Relaxed structures from a DFT study of interstitial H near the interface of amorphous HfO2 on amorphous In2O3

They can include metastable forms and reference structures, such as a clean host or a free molecule. Learned potentials proposed many of the starting structures, and made any amorphous part.

A periodic cell (HHf40In52O158, charge +1), relaxed in r2SCAN:
251
Lattice="11 0 0 0 11 0 0 0 26.2338" pbc="T T T"
O 10.882 9.498 0.007
Hf 7.718 8.139 0.217
Hf 5.596 5.473 0.318
O 9.526 7.163 0.282
O 5.825 9.466 0.275
O 10.956 4.588 0.443
O 3.898 6.433 0.519
In 9.821 0.231 0.633
O 1.059 0.841 0.562
In 1.805 5.691 0.57
O 7.718 0.882 0.746
O 2.706 3.68 0.989
O 2.785 9.691 1.107
In 5.717 0.341 1.397
In 0.753 2.901 1.39
In 4.282 8.281 1.38
O 3.776 1.281 1.596
O 6.514 7.167 1.627
O 8.666 9.362 1.663
O 9.898 1.989 1.888
In 10.744 8.33 1.878
In 7.913 2.853 2.026
O 5.574 4.604 2.102
O 1.549 7.27 2.066
In 2.121 0.158 2.444
O 6.091 2.016 2.648
In 4.188 3.072 2.698
O 1.02 4.789 2.898
O 8.192 4.676 3.141
O 0.207 10.184 3.059
O 1.366 1.963 3.277
In 7.503 9.206 3.334
O 5.627 10.177 3.256
O 4.296 7.474 3.382
In 6.389 5.994 3.453
In 10.133 5.351 3.555
O 10.037 7.462 3.719
In 2.369 6.439 3.777
In 10.293 1.434 3.914
O 8.247 1.951 4.073
O 3.502 4.518 4.171
O 7.159 7.596 4.492
O 2.696 10.556 4.495
In 6.34 0.952 4.58
In 1.569 3.61 4.64
O 4.355 2.01 4.661
O 10.417 3.449 4.729
In 4.255 9.05 4.828
In 0.802 9.575 5.016
O 7.89 10.416 4.974
In 8.227 3.656 5.332
O 2.258 8.041 5.263
O 6.355 5.052 5.41
O 1.311 5.585 5.585
In 8.952 7.539 5.63
O 10.736 0.456 5.681
O 9.213 5.511 5.65
In 4.765 3.728 5.832
In 3.212 0.87 6.123
O 6.707 2.437 6.224
O 5.119 10.719 6.186
O 1.851 2.544 6.404
O 10.382 8.884 6.466
O 4.626 7.937 6.629
In 9.014 10.556 6.67
In 10.757 4.936 6.94
In 2.614 6.729 6.989
In 6.012 6.357 7.137
O 7.589 7.901 7.189
O 4.156 5.212 7.272
O 9.731 3.063 7.373
In 0.369 1.564 7.509
O 4.204 2.352 7.487
O 1.907 10.893 7.616
In 5.995 1.373 7.857
In 5.745 9.337 7.87
O 7.419 10.791 8.098
O 1.484 4.933 8.181
O 10.078 6.419 8.28
O 10.141 0.101 8.402
In 2.965 3.615 8.581
O 7.324 5.126 8.578
O 1.677 7.647 8.575
In 0.4 9.263 8.567
O 4.721 10.967 9.014
In 8.668 3.325 9.126
In 8.292 7.161 9.07
O 5.941 7.621 9.096
O 1.465 2.169 9.382
In 2.656 0.347 9.611
O 6.654 2.449 9.589
In 0.638 6.027 9.715
O 9.585 8.843 9.676
In 8.636 10.783 9.996
In 6.066 4.535 10.137
O 4.081 4.166 10.202
O 10.158 4.425 10.17
O 1.382 9.938 10.419
O 9.276 1.825 10.607
In 5.575 0.814 10.858
O 6.653 9.992 10.862
H 8.932 4.59 11.038
In 0.304 2.871 11.096
In 5.652 7.996 11.14
O 7.929 7.322 11.168
O 3.567 7.387 11.244
O 3.601 1.126 11.332
O 7.974 4.418 11.414
O 1.62 4.697 11.474
O 0.461 7.122 11.456
O 5.748 5.861 11.723
In 9.716 8.279 11.799
In 2.007 8.579 11.869
In 3.642 5.379 11.964
O 9.043 10.292 12.041
O 6.741 1.21 12.474
In 8.283 2.596 12.467
O 0.945 1.593 12.762
In 7.591 6.055 12.845
O 10.22 3.671 12.887
In 3.017 2.217 13.034
In 0.223 5.499 12.966
O 4.431 3.684 13.128
O 5.905 8.576 13.18
In 7.179 10.25 13.193
O 0.247 9.031 13.282
O 9.494 6.827 13.422
O 3.181 9.061 13.537
In 10.391 10.909 13.484
O 9.264 1.576 14.036
O 3.948 6.082 14.141
O 7.191 3.487 14.18
O 1.581 3.968 14.215
O 3.657 1.002 14.592
Hf 0.135 2.65 14.606
O 6.622 6.043 14.638
O 8.818 9.396 14.622
Hf 4.555 8.076 14.726
Hf 5.376 4.294 14.83
O 0.761 6.433 14.766
In 2.26 10.416 14.799
O 6.889 0.345 15.126
Hf 10.446 8.021 15.147
O 0.523 0.547 15.167
Hf 2.428 5.514 15.529
Hf 7.935 2.204 15.632
O 9.681 3.633 15.653
O 1.211 8.838 15.713
O 6.24 8.463 15.822
O 3.581 3.854 15.929
O 3.877 9.744 16.075
Hf 4.923 0.616 16.197
O 5.896 2.598 16.265
O 9.177 6.528 16.254
O 3.367 7.188 16.329
Hf 7.125 6.838 16.519
Hf 8.071 10.059 16.477
O 9.141 0.814 16.588
O 0.897 2.471 16.605
O 5.685 5.339 16.751
O 10.017 9.301 16.879
Hf 9.391 4.737 17.288
Hf 0.1 0.791 17.411
O 1.753 5.07 17.379
Hf 2.282 8.531 17.383
O 8.043 3.226 17.482
O 6.262 10.735 17.48
O 3.648 1.162 17.619
Hf 2.572 3.133 17.66
O 7.82 8.371 17.786
O 1.494 10.411 17.889
Hf 6.246 3.972 18.034
O 0.669 7.489 18.118
O 7.654 5.606 18.274
O 4.403 3.421 18.568
O 10.613 4.462 18.783
Hf 9.93 8.62 18.825
O 8.497 10.378 18.813
O 10.077 1.573 19.041
O 1.496 1.683 18.953
Hf 6.579 9.678 19.127
O 3.176 9.053 19.192
Hf 2.923 0.156 19.377
Hf 1.212 5.835 19.368
O 5.835 7.839 19.367
O 2.132 3.9 19.644
O 3.149 6.282 19.571
O 9.058 7.197 19.908
O 4.966 10.723 19.91
Hf 0.235 2.938 20.139
O 6.127 4.466 20.103
Hf 7.144 6.403 20.23
O 10.505 9.906 20.256
Hf 8.948 0.594 20.429
Hf 4.091 3.663 20.536
Hf 4.027 7.681 20.51
O 7.208 1.795 20.594
O 0.505 7.426 20.637
O 3.665 1.698 20.793
O 7.194 10.234 21.058
O 0.286 4.91 21.187
O 1.933 10.746 21.211
O 8.434 5.128 21.292
O 9.585 2.482 21.352
Hf 5.629 0.771 21.538
O 5.479 6.662 21.512
Hf 0.853 9.095 21.733
Hf 7.454 3.483 21.837
Hf 9.908 6.525 21.838
O 1.092 2.463 21.995
O 3.2 4.723 21.987
O 7.805 7.584 22.001
O 2.787 8.063 22.047
O 5.376 2.842 22.158
O 9.33 0.116 22.38
O 10.017 8.517 22.64
O 4.264 10.915 22.731
Hf 2.48 1.059 22.817
Hf 8.055 9.55 22.886
Hf 1.326 4.439 23.022
O 6.462 4.782 23.196
O 0.664 6.456 23.201
Hf 10.239 1.776 23.29
Hf 6.483 6.804 23.381
O 6.792 0.322 23.519
O 8.221 2.786 23.528
Hf 4.445 4.393 23.619
O 6.166 8.834 23.643
O 0.822 0.585 23.825
O 2.997 2.818 23.813
O 1.16 9.028 23.824
O 9.231 6.269 23.901
O 10.774 3.64 24.023
O 4.564 6.431 23.974
Hf 2.626 7.302 24.009
O 2.5 5.22 24.515
Hf 5.031 10.299 24.538
Hf 10.477 7.863 24.685
O 8.588 9.007 24.801
O 3.147 0.43 24.862
O 3.526 8.907 24.924
O 9.36 1.114 25.025
Hf 7.431 1.76 25.097
In 9.4 4.725 25.315
O 6.907 6.554 25.411
O 4.988 3.87 25.509
Hf 1.781 10.099 25.544
O 5.486 1.119 25.587
O 1.275 7.356 25.609
In 3.546 2.242 25.874
O 7.824 3.607 26.195

A periodic cell (HHf40In52O158, net moment 1 μB), relaxed in r2SCAN:
251
Lattice="11 0 0 0 11 0 0 0 26.2338" pbc="T T T"
O 9.532 7.125 0.246
Hf 7.715 8.11 0.219
Hf 5.669 5.428 0.348
O 5.816 9.427 0.28
O 10.997 4.572 0.431
In 1.841 5.666 0.517
O 3.955 6.383 0.481
In 9.82 0.227 0.648
O 1.046 0.842 0.569
O 7.72 0.867 0.745
O 2.717 3.669 0.996
O 2.75 9.7 1.089
In 4.21 8.258 1.32
In 5.722 0.321 1.407
In 0.757 2.909 1.436
O 3.778 1.266 1.601
O 6.602 7.068 1.607
O 8.675 9.332 1.646
O 9.89 1.986 1.904
In 10.765 8.301 1.868
O 1.585 7.239 2.007
In 7.92 2.882 2.082
O 5.606 4.561 2.131
In 2.111 0.158 2.455
O 6.106 1.992 2.649
In 4.193 3.051 2.721
O 1.039 4.775 2.938
O 0.205 10.164 3.044
O 8.268 4.728 3.087
O 1.369 1.962 3.306
O 4.308 7.486 3.309
In 7.51 9.213 3.324
O 5.638 10.182 3.262
In 6.489 5.942 3.461
In 10.171 5.333 3.652
In 2.406 6.411 3.727
O 10.082 7.457 3.727
In 10.278 1.427 3.932
O 8.248 2.011 4.122
O 3.518 4.511 4.191
O 7.164 7.6 4.481
O 2.683 10.56 4.5
In 6.359 0.961 4.593
O 4.359 1.997 4.668
In 1.579 3.611 4.698
O 10.433 3.417 4.766
In 4.267 9.054 4.769
O 7.922 10.429 4.946
In 0.795 9.554 5.013
O 2.27 8.022 5.171
O 6.453 5.012 5.421
In 8.338 3.61 5.547
O 1.309 5.572 5.642
In 8.952 7.544 5.598
O 10.726 0.445 5.694
In 4.836 3.707 5.831
O 9.301 5.528 5.76
In 3.194 0.859 6.143
O 5.102 10.698 6.185
O 6.72 2.402 6.26
O 1.843 2.582 6.489
O 4.662 7.897 6.542
O 10.389 8.855 6.494
In 8.999 10.524 6.682
In 2.71 6.737 6.883
In 10.829 5.032 7.133
In 6.051 6.332 7.138
O 4.21 5.185 7.247
O 7.633 7.837 7.214
In 0.31 1.596 7.528
O 4.221 2.317 7.469
O 9.681 3.16 7.473
O 1.868 10.921 7.634
In 5.994 1.323 7.872
In 5.67 9.325 7.859
O 7.393 10.724 8.094
O 1.621 5.063 8.286
O 10.109 0.117 8.407
O 1.854 7.831 8.422
In 2.963 3.561 8.528
O 7.293 5.147 8.612
O 10.239 6.358 8.642
In 0.38 9.281 8.568
O 4.68 10.939 9.044
In 8.344 7.136 9.079
O 5.843 7.638 9.081
In 8.577 3.38 9.316
O 1.456 2.172 9.393
In 2.631 0.334 9.628
O 6.589 2.38 9.6
H 10.285 5.252 9.563
O 9.557 8.871 9.677
In 1.511 6.338 9.897
In 8.605 10.796 9.994
O 10.217 4.385 10.119
O 3.998 4.192 10.201
In 5.981 4.531 10.156
O 1.337 9.936 10.456
O 9.309 1.804 10.656
In 5.55 0.823 10.881
O 6.653 10.005 10.87
In 0.329 2.884 11.088
O 3.206 7.216 11.105
O 7.878 7.297 11.15
In 5.715 8.025 11.116
O 3.568 1.12 11.368
O 7.7 4.253 11.36
O 0.403 7.146 11.448
O 1.632 4.707 11.524
O 5.647 5.972 11.713
In 9.652 8.259 11.782
In 1.913 8.629 11.973
In 3.645 5.335 12.057
O 9.012 10.272 12.059
O 6.704 1.186 12.523
In 8.246 2.595 12.453
O 0.925 1.57 12.75
In 7.594 5.881 12.742
O 10.214 3.662 12.872
In 0.143 5.517 12.894
In 3.009 2.212 13.07
O 4.466 3.654 13.152
O 5.791 8.636 13.158
In 7.162 10.241 13.216
O 0.176 9.043 13.311
In 10.45 10.988 13.343
O 9.436 6.8 13.391
O 3.135 9.063 13.564
O 9.246 1.568 14.03
O 7.198 3.496 14.22
O 1.615 3.894 14.207
O 3.929 6.074 14.152
O 3.635 0.993 14.626
Hf 0.117 2.647 14.605
O 6.635 6.038 14.581
O 0.735 6.405 14.713
Hf 4.527 8.07 14.738
O 8.726 9.299 14.664
Hf 5.389 4.296 14.848
In 2.232 10.419 14.859
O 0.485 0.535 15.148
Hf 10.413 8.02 15.126
O 6.878 0.344 15.153
Hf 2.389 5.493 15.513
Hf 7.929 2.192 15.632
O 9.684 3.628 15.66
O 1.194 8.799 15.712
O 6.187 8.437 15.83
O 3.578 3.862 15.946
O 3.858 9.729 16.091
Hf 4.92 0.611 16.208
O 9.197 6.519 16.249
O 5.886 2.59 16.281
O 3.331 7.161 16.329
Hf 7.137 6.83 16.462
Hf 8.067 10.055 16.48
O 9.131 0.812 16.599
O 0.894 2.444 16.604
O 5.697 5.345 16.733
O 10.027 9.331 16.881
Hf 9.389 4.733 17.29
Hf 0.083 0.77 17.405
O 1.704 5.052 17.362
Hf 2.262 8.506 17.386
O 8.038 3.222 17.484
O 6.243 10.713 17.489
O 3.653 1.164 17.636
Hf 2.562 3.126 17.657
O 7.823 8.36 17.761
O 1.508 10.409 17.858
Hf 6.243 3.973 18.027
O 0.645 7.476 18.119
O 7.65 5.608 18.254
O 4.394 3.436 18.563
O 10.594 4.446 18.795
Hf 9.914 8.613 18.811
O 8.484 10.365 18.82
O 10.069 1.558 19.044
O 1.487 1.668 18.958
Hf 6.57 9.665 19.13
O 3.157 9.048 19.19
O 5.828 7.83 19.349
Hf 2.917 0.149 19.374
Hf 1.193 5.822 19.366
O 3.127 6.286 19.54
O 2.123 3.893 19.636
O 9.049 7.192 19.901
O 4.958 10.701 19.922
Hf 0.229 2.922 20.14
O 6.132 4.452 20.093
Hf 7.141 6.392 20.214
O 10.507 9.897 20.238
Hf 8.939 0.587 20.434
Hf 4.09 3.65 20.535
Hf 4.019 7.671 20.491
O 7.201 1.786 20.595
O 0.498 7.409 20.633
O 3.663 1.689 20.787
O 7.19 10.23 21.061
O 0.279 4.897 21.185
O 1.922 10.748 21.212
O 8.429 5.12 21.282
O 9.576 2.476 21.353
Hf 5.627 0.759 21.546
O 5.472 6.649 21.479
Hf 0.846 9.087 21.716
Hf 7.447 3.478 21.838
Hf 9.901 6.515 21.836
O 1.085 2.458 21.996
O 3.192 4.71 21.976
O 7.794 7.578 21.994
O 2.783 8.07 22.024
O 5.37 2.833 22.156
O 9.331 0.109 22.38
O 10.012 8.51 22.624
O 4.253 10.912 22.735
Hf 2.47 1.056 22.823
Hf 8.05 9.545 22.889
Hf 1.318 4.431 23.019
O 6.448 4.784 23.179
O 0.677 6.456 23.18
Hf 10.223 1.781 23.302
Hf 6.454 6.807 23.361
O 6.783 0.318 23.521
O 8.203 2.771 23.526
Hf 4.436 4.392 23.621
O 6.151 8.836 23.626
O 0.814 0.597 23.841
O 2.99 2.816 23.812
O 1.157 9.039 23.803
O 9.252 6.258 23.886
O 4.533 6.44 23.909
O 10.756 3.65 24.016
Hf 2.616 7.309 23.984
O 2.498 5.216 24.511
Hf 5.027 10.295 24.542
Hf 10.475 7.863 24.672
O 8.582 8.989 24.789
O 3.145 0.432 24.86
O 3.517 8.902 24.925
O 9.353 1.121 25.035
Hf 7.425 1.772 25.122
In 9.411 4.761 25.357
O 6.896 6.547 25.373
O 5.004 3.855 25.497
Hf 1.758 10.114 25.536
O 5.487 1.102 25.596
O 1.276 7.352 25.585
In 3.55 2.236 25.885
O 7.812 3.63 26.211
O 10.869 9.488 26.226

A periodic cell (HHf40In52O158, net moment 1 μB), relaxed in r2SCAN:
251
Lattice="11 0 0 0 11 0 0 0 26.2338" pbc="T T T"
O 10.88 9.489 -0.001
Hf 7.713 8.142 0.208
O 5.841 9.474 0.241
Hf 5.556 5.503 0.303
O 9.523 7.141 0.251
O 10.989 4.578 0.413
O 3.873 6.475 0.513
In 9.837 0.231 0.636
O 1.062 0.83 0.562
In 1.805 5.7 0.582
O 7.733 0.865 0.743
O 2.716 3.683 0.982
O 2.796 9.679 1.106
In 5.724 0.347 1.383
In 0.763 2.906 1.408
In 4.32 8.298 1.439
O 3.777 1.277 1.587
O 6.464 7.195 1.612
O 8.666 9.323 1.661
O 9.9 1.988 1.892
In 10.733 8.318 1.885
In 7.924 2.872 2.031
O 5.568 4.605 2.068
O 1.529 7.25 2.076
In 2.124 0.146 2.451
O 6.099 2.019 2.634
In 4.191 3.069 2.692
O 1.018 4.747 2.898
O 8.254 4.753 2.949
O 0.194 10.179 3.046
O 5.596 10.16 3.207
O 1.36 1.946 3.282
In 7.464 9.2 3.32
In 6.484 5.929 3.416
O 4.263 7.481 3.412
In 10.14 5.311 3.584
O 10.09 7.436 3.735
In 2.358 6.431 3.792
In 10.278 1.434 3.921
O 8.242 2.024 4.093
O 3.508 4.494 4.17
O 7.179 7.559 4.447
O 2.668 10.543 4.499
In 6.331 0.952 4.564
O 4.342 1.97 4.651
In 1.586 3.586 4.654
O 10.434 3.425 4.788
In 4.222 9.028 4.87
O 7.884 10.446 4.923
In 0.778 9.566 5.014
O 2.241 8.035 5.295
O 6.399 4.968 5.366
In 8.28 3.572 5.538
O 9.204 5.483 5.65
O 1.311 5.568 5.576
In 8.975 7.521 5.588
O 10.709 0.461 5.693
In 4.78 3.676 5.824
In 3.189 0.842 6.14
O 6.678 2.365 6.24
O 5.084 10.652 6.183
O 1.835 2.531 6.43
O 10.355 8.887 6.468
O 4.616 7.871 6.681
In 8.984 10.546 6.655
In 10.771 4.922 6.957
In 2.622 6.708 7.002
In 6.031 6.287 7.068
O 7.544 7.886 7.091
O 4.179 5.161 7.248
In 0.33 1.575 7.535
O 4.194 2.295 7.5
O 9.659 3.098 7.459
O 1.876 10.887 7.644
In 5.99 1.32 7.888
In 5.736 9.289 7.882
O 7.409 10.726 8.101
O 1.544 4.972 8.163
O 10.146 6.48 8.216
O 10.123 0.077 8.405
O 7.294 5.112 8.519
In 2.985 3.602 8.574
O 1.72 7.695 8.595
In 0.387 9.272 8.565
In 8.309 7.175 8.921
O 4.707 10.888 9.064
O 6.104 7.655 9.195
In 8.668 3.425 9.331
O 1.476 2.186 9.388
In 2.648 0.35 9.627
O 6.626 2.348 9.601
In 0.706 6.081 9.693
O 9.522 8.824 9.716
In 8.629 10.783 9.995
In 6.057 4.549 10.135
O 10.29 4.501 10.139
O 4.073 4.252 10.197
O 1.323 9.977 10.464
O 9.358 1.786 10.646
H 9.177 5.763 10.785
In 5.59 0.791 10.88
O 8.599 6.561 10.945
O 6.686 9.938 10.917
In 0.331 2.933 11.092
O 3.528 7.41 11.233
In 5.526 8.08 11.171
O 3.607 1.148 11.347
O 7.73 4.144 11.337
O 1.683 4.695 11.545
O 0.52 7.125 11.477
O 5.849 6.02 11.708
In 9.754 8.234 11.802
In 1.994 8.62 11.891
In 3.689 5.419 11.978
O 9.046 10.231 12.062
In 8.275 2.519 12.435
O 6.72 1.145 12.538
O 0.949 1.622 12.745
In 7.676 5.707 12.846
O 10.198 3.707 12.902
In 3.04 2.265 13.034
In 0.237 5.508 12.962
O 4.477 3.725 13.125
O 5.848 8.634 13.208
In 10.514 0.005 13.297
O 0.219 9.048 13.303
In 7.208 10.223 13.256
O 9.444 6.839 13.425
O 3.152 9.094 13.553
O 9.274 1.56 14.023
O 7.234 3.564 14.17
O 1.592 3.957 14.237
O 3.951 6.103 14.151
O 3.649 1.043 14.605
Hf 0.126 2.664 14.613
O 6.658 6.061 14.616
Hf 4.535 8.1 14.742
O 8.741 9.322 14.699
Hf 5.381 4.337 14.845
O 0.751 6.452 14.757
In 2.254 10.449 14.832
O 0.502 0.553 15.132
Hf 10.431 8.061 15.148
O 6.899 0.38 15.164
Hf 2.412 5.53 15.531
Hf 7.941 2.236 15.614
O 9.689 3.654 15.66
O 1.209 8.846 15.723
O 3.587 3.886 15.936
O 6.175 8.459 15.87
O 3.871 9.774 16.081
Hf 4.927 0.639 16.195
O 5.901 2.639 16.238
O 9.218 6.557 16.272
O 3.346 7.198 16.338
Hf 7.143 6.865 16.481
Hf 8.084 10.109 16.503
O 9.139 0.868 16.596
O 0.9 2.457 16.603
O 5.689 5.384 16.745
O 10.058 9.409 16.908
Hf 9.398 4.762 17.294
Hf 0.092 0.774 17.403
O 1.729 5.075 17.373
Hf 2.271 8.537 17.396
O 8.037 3.254 17.471
O 6.249 10.748 17.492
O 3.666 1.191 17.626
Hf 2.569 3.139 17.656
O 7.849 8.394 17.77
O 1.532 10.432 17.873
Hf 6.246 4.007 18.023
O 0.657 7.503 18.129
O 7.658 5.633 18.26
O 4.403 3.453 18.557
O 10.608 4.466 18.792
Hf 9.921 8.635 18.817
O 8.484 10.402 18.816
O 10.088 1.567 19.04
O 1.502 1.688 18.953
Hf 6.574 9.687 19.128
O 3.176 9.058 19.202
Hf 2.931 0.166 19.376
Hf 1.209 5.841 19.375
O 5.843 7.845 19.364
O 2.134 3.908 19.636
O 3.146 6.293 19.562
O 9.067 7.2 19.902
O 4.967 10.724 19.918
Hf 0.243 2.937 20.136
O 6.137 4.475 20.092
Hf 7.151 6.412 20.225
O 10.508 9.907 20.247
Hf 8.947 0.606 20.43
Hf 4.096 3.667 20.529
Hf 4.033 7.682 20.512
O 7.208 1.799 20.586
O 0.519 7.423 20.651
O 3.669 1.706 20.784
O 7.196 10.238 21.055
O 0.294 4.915 21.184
O 1.935 10.752 21.206
O 9.587 2.49 21.341
O 8.44 5.132 21.284
Hf 5.635 0.773 21.546
O 5.486 6.663 21.512
Hf 0.859 9.099 21.733
Hf 7.46 3.486 21.828
Hf 9.91 6.529 21.838
O 1.095 2.47 21.99
O 3.204 4.727 21.976
O 7.809 7.592 21.988
O 2.795 8.06 22.049
O 5.38 2.847 22.148
O 9.334 0.121 22.372
O 10.021 8.525 22.635
O 4.261 10.921 22.726
Hf 2.479 1.061 22.82
Hf 8.054 9.557 22.881
Hf 1.324 4.443 23.024
O 6.471 4.78 23.186
O 0.654 6.455 23.211
Hf 10.237 1.784 23.289
Hf 6.508 6.798 23.382
O 6.788 0.313 23.503
O 8.213 2.755 23.502
Hf 4.45 4.395 23.61
O 6.167 8.826 23.631
O 0.82 0.592 23.817
O 3 2.821 23.806
O 1.166 9.032 23.818
O 9.21 6.279 23.882
O 10.755 3.657 24.005
O 4.585 6.428 23.987
Hf 2.637 7.306 24.015
O 2.511 5.224 24.501
Hf 5.038 10.297 24.536
Hf 10.481 7.869 24.68
O 8.585 9.007 24.793
O 3.147 0.43 24.862
O 3.533 8.914 24.905
O 9.371 1.107 25.02
Hf 7.446 1.764 25.105
In 9.403 4.766 25.338
O 6.917 6.539 25.412
O 4.987 3.88 25.498
O 5.495 1.128 25.574
O 1.282 7.364 25.604
Hf 1.79 10.09 25.557
In 3.551 2.244 25.872
O 7.854 3.579 26.166

A periodic cell (HHf40In52O158, charge -1), relaxed in r2SCAN:
251
Lattice="11 0 0 0 11 0 0 0 26.2338" pbc="T T T"
O 10.891 9.476 0.006
O 9.539 7.121 0.232
Hf 7.715 8.142 0.189
O 5.907 9.459 0.17
Hf 5.552 5.509 0.327
O 0.015 4.579 0.417
In 9.858 0.224 0.627
O 1.078 0.809 0.56
In 1.827 5.715 0.597
O 3.894 6.503 0.573
O 7.755 0.842 0.731
O 2.737 3.675 0.976
O 2.831 9.647 1.114
In 5.748 0.314 1.364
In 0.783 2.897 1.397
In 4.41 8.326 1.542
O 3.8 1.255 1.576
O 6.479 7.192 1.639
O 8.658 9.29 1.663
O 9.907 1.98 1.883
In 10.71 8.307 1.898
In 7.929 2.855 2.049
O 5.606 4.553 2.071
O 1.5 7.25 2.096
In 2.135 0.118 2.447
O 6.138 1.929 2.659
In 4.223 3.018 2.696
O 1.049 4.749 2.893
O 8.274 4.761 2.898
O 5.474 9.905 2.987
O 0.174 10.179 3.042
O 1.382 1.928 3.246
In 7.407 9.125 3.288
In 6.493 5.875 3.45
O 4.254 7.365 3.465
In 10.153 5.292 3.572
O 10.057 7.421 3.739
In 2.344 6.395 3.797
In 10.29 1.409 3.9
O 8.249 2.029 4.13
O 3.529 4.427 4.159
O 7.154 7.524 4.473
O 2.628 10.524 4.488
O 4.41 1.925 4.633
In 1.598 3.55 4.642
In 6.366 0.96 4.671
O 10.451 3.4 4.7
In 4.157 8.959 4.858
O 7.845 10.416 4.85
In 0.75 9.557 5.022
O 2.189 8.009 5.294
O 6.466 4.915 5.396
In 8.348 3.543 5.6
O 1.354 5.529 5.574
O 9.288 5.457 5.646
In 8.946 7.476 5.608
O 10.659 0.438 5.682
In 4.821 3.642 5.812
O 5.036 10.539 6.036
In 3.235 0.801 6.146
O 1.825 2.421 6.348
O 6.764 2.319 6.36
O 10.309 8.877 6.461
In 8.941 10.547 6.631
O 4.563 7.836 6.681
In 10.851 4.953 6.986
In 2.654 6.661 7.03
O 7.581 7.746 7.141
O 4.216 5.132 7.178
In 6.01 6.284 7.152
O 4.232 2.273 7.399
O 9.749 3.152 7.398
In 0.359 1.571 7.54
O 1.857 10.85 7.635
In 5.607 9.336 7.857
O 7.3 10.634 7.948
In 6.115 1.528 8.192
O 1.629 4.917 8.161
O 10.089 0.131 8.394
O 10.032 6.296 8.389
O 1.62 7.651 8.537
O 7.21 5.083 8.627
In 0.367 9.298 8.561
In 3.188 3.59 8.685
O 4.681 10.916 9.028
In 8.245 7.174 9.069
O 5.986 7.678 9.123
In 8.751 3.677 9.25
O 1.612 2.178 9.406
O 7.828 1.8 9.535
In 2.673 0.324 9.634
O 9.525 8.86 9.624
In 0.757 6.009 9.719
O 5.252 2.59 9.853
In 8.464 10.777 9.874
O 3.94 4.968 9.997
O 10.487 4.308 10.091
In 5.938 4.529 10.282
O 1.296 9.985 10.429
O 6.613 10.034 10.902
In 5.457 0.828 11.013
H 9.81 1.815 11.188
In 0.465 2.89 11.175
O 7.957 7.319 11.181
In 5.699 8.044 11.183
O 7.831 4.255 11.269
O 3.601 7.573 11.343
O 0.498 7.165 11.434
O 3.467 0.904 11.554
O 1.693 4.716 11.613
In 9.726 8.322 11.748
O 5.771 5.956 11.846
In 1.99 8.693 11.899
In 3.641 5.557 12.009
O 9.062 10.361 11.958
In 8.333 2.627 12.426
O 6.795 1.227 12.511
In 7.721 5.889 12.748
O 0.995 1.639 12.857
O 10.224 3.769 12.969
In 0.232 5.569 12.963
In 3.054 2.282 13.107
O 4.46 3.754 13.081
O 5.849 8.718 13.232
In 7.236 10.285 13.201
In 10.475 0.047 13.317
O 0.21 9.106 13.271
O 9.523 6.877 13.404
O 3.113 9.135 13.608
O 9.276 1.614 14.044
O 7.212 3.525 14.162
O 4 6.139 14.187
O 1.614 3.983 14.283
Hf 0.131 2.712 14.641
O 6.771 6.053 14.599
O 8.77 9.392 14.643
O 3.661 1.079 14.674
Hf 4.535 8.168 14.733
Hf 5.419 4.38 14.789
O 0.806 6.499 14.751
In 2.245 10.504 14.866
Hf 10.452 8.084 15.114
O 6.898 0.401 15.161
O 0.477 0.574 15.176
Hf 2.447 5.554 15.543
Hf 7.944 2.256 15.624
O 9.684 3.682 15.695
O 1.208 8.874 15.727
O 3.62 3.907 15.937
O 6.2 8.479 15.865
O 3.879 9.806 16.11
Hf 4.952 0.667 16.219
O 5.913 2.658 16.264
O 9.251 6.589 16.278
O 3.362 7.233 16.356
Hf 7.162 6.877 16.453
Hf 8.086 10.119 16.478
O 9.132 0.875 16.61
O 0.907 2.488 16.629
O 5.707 5.408 16.703
O 10.051 9.407 16.882
Hf 9.401 4.793 17.314
Hf 0.095 0.796 17.401
O 1.76 5.099 17.386
Hf 2.278 8.562 17.393
O 8.044 3.277 17.496
O 6.275 10.762 17.5
O 3.688 1.214 17.658
Hf 2.589 3.16 17.655
O 7.857 8.409 17.77
O 1.538 10.459 17.87
Hf 6.245 4.034 17.997
O 0.673 7.522 18.149
O 7.652 5.662 18.25
O 4.412 3.487 18.564
O 10.626 4.486 18.802
Hf 9.916 8.643 18.791
O 8.507 10.408 18.817
O 10.095 1.587 19.046
O 1.513 1.701 18.967
Hf 6.596 9.691 19.124
O 3.171 9.065 19.213
Hf 2.94 0.18 19.378
Hf 1.231 5.855 19.383
O 5.857 7.853 19.372
O 2.148 3.919 19.644
O 3.173 6.292 19.588
O 9.093 7.196 19.892
O 4.98 10.719 19.921
Hf 0.259 2.95 20.139
O 6.156 4.482 20.09
Hf 7.166 6.415 20.221
O 10.526 9.898 20.237
Hf 8.965 0.611 20.428
Hf 4.112 3.682 20.535
Hf 4.053 7.697 20.517
O 7.226 1.798 20.59
O 0.55 7.412 20.68
O 3.69 1.716 20.779
O 7.214 10.24 21.052
O 0.31 4.916 21.2
O 1.947 10.763 21.213
O 9.602 2.498 21.346
O 8.456 5.133 21.279
Hf 5.646 0.776 21.54
O 5.503 6.665 21.519
Hf 0.872 9.105 21.73
Hf 7.476 3.487 21.823
Hf 9.925 6.53 21.837
O 1.111 2.478 21.999
O 3.216 4.728 21.993
O 7.831 7.591 21.979
O 5.396 2.85 22.149
O 2.814 8.066 22.056
O 9.355 0.12 22.367
O 10.038 8.524 22.633
O 4.275 10.93 22.725
Hf 2.489 1.06 22.829
Hf 8.071 9.556 22.872
Hf 1.336 4.443 23.039
O 6.488 4.776 23.187
O 0.654 6.449 23.24
Hf 10.252 1.789 23.288
Hf 6.536 6.79 23.383
O 6.808 0.305 23.501
O 8.222 2.748 23.498
Hf 4.469 4.395 23.62
O 6.184 8.819 23.604
O 0.83 0.596 23.814
O 3.019 2.818 23.818
O 1.179 9.032 23.817
O 9.202 6.276 23.876
O 10.765 3.658 24.018
O 4.608 6.425 24.002
Hf 2.659 7.305 24.013
O 2.529 5.228 24.515
Hf 5.061 10.286 24.528
Hf 10.5 7.863 24.677
O 8.603 8.999 24.785
O 3.157 0.415 24.87
O 3.556 8.91 24.886
O 9.389 1.101 25.014
Hf 7.466 1.759 25.104
In 9.415 4.782 25.359
O 6.921 6.525 25.426
O 5.003 3.887 25.509
O 5.511 1.127 25.57
O 1.317 7.385 25.61
Hf 1.82 10.055 25.575
In 3.57 2.234 25.872
O 7.885 3.558 26.171
